First-principles data

Crystal	Symmetry	System	Functional	Remark	EA [eV]	experiment
B7N4P3	Cm	sheet, 1 layer	r²SCAN+D3(BJ)	-	2.9	-
trigonal Mg2 Ni1 O3(11-20) slab	P-3m1, #164	slab thickness = 8.9 Å	r²SCAN+rVV10	-	3.4	-
orthorhombic H1 Mg1 N1(110) slab	Ama2, #40	slab thickness = 3.5 Å	WC	-	2.5	-
K6O2Se	P-31m	(11-20) surface, 10.3 Å film	r2SCAN	-	1.0	-
hexagonal Bi1 Cu1 Sr1(11-20) slab	P63/mmc, #194	slab thickness = 4.6 Å	HSE12	-	2.6	-
trigonal Cd1 Mg1 S1 Se1(11-20) slab	P3m1, #156	slab thickness = 10.4 Å	HSE06	-	3.6	-
monoclinic Cd2 Hg1 Se2 Te1(010) slab	Cm, #8	slab thickness = 8.8 Å	r2SCAN	-	4.3	-
TaIrO4	C2/m	(100) surface, 5.9 Å film	sX-LDA	-	5.6	-
orthorhombic Si1 Sn1(110) slab	Pnnm, #58	H-terminated 9.8 Å slab	r2SCAN	-	3.7	-
tetragonal silver tantalate(100) slab	-	slab thickness = 11.0 Å	PBEsol	-	4.0	-
orthorhombic Cd2 O1 Se1(100) slab	Cmc21, #36	slab thickness = 5.6 Å	r2SCAN	-	4.4	-
tetragonal Cd2 Ge1 P4 Sn1(100) slab	I-4, #82	slab thickness = 11.6 Å	r2SCAN	-	4.1	-
tetragonal cadmium(II) fluoride (CdF2)	P42/mnm, #136	(110)-oriented surface, slab thickness = 7.2 Å	HSEsol+SOC	-	5.0	CdF2 (fluorite, Fm-3m): electron affinity 4 eV (single crystal, photoemission yield)
tetragonal Al2 Ba1 Te4(100) slab	P4/nbm, #125	slab thickness = 8.4 Å	BLYP+D3	-	2.8	-
orthorhombic Ba1 Bi1 Cd1 P1 Sr1(100) slab	Cmc21, #36	slab thickness = 9.2 Å	rMS-RPBEl	-	2.6	-
Sn3As2S6	P-3	(10-11) surface, 13.2 Å film	r2SCAN	-	3.5	-
rhombohedral Mg1 Ni1 O3(0001) slab	R-3, #148	slab thickness = 4.5 Å	TASK	-	2.2	-
orthorhombic Bi1 O8 Sb1 Sc2(010) slab	Cmmm, #65	slab thickness = 3.5 Å	PBEsol	-	5.4	-
Bi2InS4Cl	C2/m	(010) surface, 5.8 Å film	r2SCAN	-	4.2	-
monoclinic Cl4 Mg1 Tl2(001) slab	C2/m, #12	slab thickness = 15.1 Å	MS0	-	2.5	-
monoclinic Al3 In1 P4(010) slab	Cm, #8	slab thickness = 5.9 Å	LDA	-	4.6	-
ZrSnS2Se2	Cm	sheet, 1 layer	r2SCAN	doubtful	6.2	-
cubic F6 Fr3 Ir1(110) slab	Fm-3m, #225	slab thickness = 13.6 Å	r2SCAN	doubtful: the cells may differ in a second way, such as a distortion that only some of them made, so their differences needn't come from the stated change	1.3	-
Mg1 Mo1 O6 Te1	-	atomically thin sheet	HSEsol	-	4.5	-
Br3 Li1 Sn1	-	atomically thin sheet	r2SCAN	-	3.5	-
tetragonal As1 Au1 O4(100) slab	I-4, #82	slab thickness = 12.1 Å	PBEsol	-	6.1	-
monoclinic Pb3 Se4 Sn1(010) slab	C2/m, #12	slab thickness = 8.6 Å	HSE06	-	3.4	-
rhombohedral Cd2 S1 Te4 Zn3(11-20) slab	R3m, #160	slab thickness = 6.5 Å	HSE06	-	3.4	-
monoclinic As1 Ge1 N1 Sr2(010) slab	P21/m, #11	slab thickness = 3.9 Å	PBEsol	-	2.9	-
orthorhombic tin(II) sulfide (SnS)	Cmc21, #36	atomically thin sheet, 3-layer slab	r²SCAN+rVV10	-	3.4	SnS (Pnma): electron affinity 3.65 eV (single crystal, 300 K, XPS and IPES)
cubic As1 Rh1 Te1(001) slab	P213, #198	slab thickness = 12.3 Å	vdW-DF-cx	-	4.6	-
Rb2Sb2Al2O7	P-3m1	(10-11) surface, 12.7 Å film	r2SCAN	-	2.5	-